First-principles data

Bi2In2Sn5 (1 0 0) (No. 12); RPBE; work function φ: 3.74 eV
F2GeI2 (No. 15); r²SCAN+rVV10; net magnetization: 0.00 μB/atom
W2Mo (Fmmm); r²SCAN; net magnetization: 0.00 μB/atom
Ga2OY4 (1 0 1) (No. 139); r²SCAN+rVV10; work function φ: 2.71 eV